First-principles data

crystal & system & functional & remark & IR band intensity per simulation cell (electric field along the surface normal) [km/mol] \\
\hline
(101)-oriented alpha-cristobalite SiO$_{2}$ with 4.9 Q3 Si-OH surface sites per nm² & band of the antisymmetric N-H stretch of NH2 bonded to Hf (one mode per cell) at the reacting site after the step O-HfBr3* + NH3 → O-HfBr2(NH2)* + HBr (earlier: HfBr4 binds at O-H and loses Br as HBr), lateral cell size 1.6 nm² & r2SCAN+rVV10 & not checked against measurements; the product may have lower forms & 7.8 \\